## orthorhombic CaMg₂CdO₄ (Cmmm, #65)
DFT-PBEsol results
transverse sound velocity vt of the polycrystalline aggregate: 4.043 km/s
elastic-constant Debye temperature TD: 590.9 K

## orthorhombic BaAu₂SiSe₄ (I222, #23)
DFT-PBEsol results
transverse sound velocity vt of the polycrystalline aggregate: 1.183 km/s
elastic-constant Debye temperature TD: 133.4 K

## tetragonal In₂GaAl₂N₅ (I4̄m2, #119)
DFT-PBEsol results
transverse sound velocity vt of the polycrystalline aggregate: 3.809 km/s
elastic-constant Debye temperature TD: 545.4 K

## tetragonal Sr₃CaRu₄P₄ (I4mm, #107)
DFT-PBEsol results
transverse sound velocity vt of the polycrystalline aggregate: 2.611 km/s
elastic-constant Debye temperature TD: 302.6 K